Ru(0001)-(2×2) with 0.25 ML of O in hcp sites, surface Ru atom (bonded to H and 9 Ru; 1.2 Å below the adsorbate-free surface's top heavy atom; one of 2 alike) beside reacted SiH4 (split into SiH2 (on Ru) and 2 × H (on Ru)), coverage 0.99 × 10¹⁴ cm⁻² / r²SCAN ΔSCF on r²SCAN+rVV10 geometries (remark: its lab check passed, but had no case like this; other products may be lower) / ruthenium 3d5/2 electron binding energy below the Fermi level after calibration against a single experimental peak: 279.52 eV / ΔEB(Ru 3d5/2) relative to the substrate line: -0.47 eV / Ru 3d5/2 initial-state shift vs. the substrate line: -0.40 eV / screening component of the substrate-referenced ruthenium 3d5/2 binding-energy shift: -0.07 eV